CrGeAl2 (I4/mmm), at 10 GPa by r2SCAN meta-GGA → density of states within about 0.4 eV of the Fermi energy 0.385 states/eV per atom, largest atomic spin magnetic moment 2.409 Bohr magnetons
Mg4HfTiO8 (P-1) by DFT (PBEsol) (remark: doubtful) → electron band mass 2.76 m0
ScPt<sub>2</sub>Ga (#63) by DFT-LDA → density of states within about 0.2 eV of the Fermi energy 0.452 states/eV per atom
Ta<sub>3</sub>Si<sub>5</sub>Ge (#5) by r2SCAN+SOC → E<sub>form</sub> -0.40 eV atom⁻¹
MoPt<sub>3</sub> (#47) by r2SCAN meta-GGA → E<sub>form</sub> -0.28 eV atom⁻¹
CaPd<sub>6</sub>Bi (#65), P4/mmm configuration by SevenNet-l3i5 (machine-learned potential) → atomic volume 17.6 Å3/atom
CoNiCu<sub>5</sub> (#8) by PET-OMat-S (machine-learned potential) → E<sub>form</sub> 0.08 eV atom⁻¹
Nb<sub>5</sub>Mn<sub>4</sub>Cu (#123) by DFT (PBEsol) → atomic volume 14.0 Å3/atom
CdHg3Zn3Te7 (R3m), -2.4% biaxial strain in the (0001) plane by SevenNet-l3i5 (machine-learned potential) → strain-induced change in total energy 8.868 meV atom⁻¹, average in-plane stress (tensile positive) -1.804 GPa
In3Se2S (P3m1), at 6 GPa by rev-vdW-DF2 → atomic volume 25.0 Å3/atom
Co3Al2B2 (Cmmm) by HSE06 hybrid DFT → atomic volume 9.5 Å3/atom
Ti<sub>4</sub>AuAsN<sub>2</sub> (#187) by MACE-MPA-0 (machine-learned potential) → atomic volume 13.3 Å3/atom